Simulation summary

r²SCAN gives an O atom (bonded to 1 Ga and 3 Zn at 1.87 to 2.12 Å) in amorphous 1:3:2 indium-gallium-zinc oxide (quenched sample no. 4, free of defects) (remark: such values missed their lab check; a learned potential made the glass) a quadrupole coupling C_Q of ¹⁷O of 1.78 MHz and a field-gradient asymmetry η of 0.66.
HSE06 on r²SCAN geometries predicts that an In atom (neighbours O at 2.08, 2.10, 2.16, 2.20 and 2.25 Å; nearest metal Ga at 2.92 Å; 5.0 Å from the defect) at an O vacancy (charge +1; the missing O was bonded to 3 In; nearest metals In at 1.9 Å, In at 2.0 Å, In at 2.2 Å, Zn at 3.1 Å and In at 3.2 Å) in glassy InGaZnO₄ (remark: not checked against measurements; a learned potential made the glass; it may ionize in a larger cell; this method's Ga and In couplings were 30 to 70% too small in two measured radicals; the isotropic part lacks core polarization; this form is never the stable one in HSE06) has an isotropic ¹¹⁵In hyperfine coupling of 119 MHz, a principal ¹¹⁵In hyperfine value (smallest in size) of 117 MHz, a principal ¹¹⁵In hyperfine value (middle in size) of 118 MHz and a principal ¹¹⁵In hyperfine value (largest in size) of 123 MHz.